DFT results

r2SCAN+U gives F6TiY in P-1, No. 2 (remark: the magnetic order is undecided) a magnetic moment per atom of 0.12 μB per atom.